DFT results

Crystal  Space group  Functional  Largest on-site spin moment [Bohr magnetons]
K₂FeGeTe₄  No. 121  PBEsol  3.240